Simulation summary

Formula & Symmetry & Functional & Average Si-site bond length (2 nearest neighbors) [Å] \\
\hline
SiH2Br2 & No. 15 & r²SCAN+D3(BJ) & 1.469 \\
Ba2AlSiP & No. 11 & r2SCAN & 2.524 \\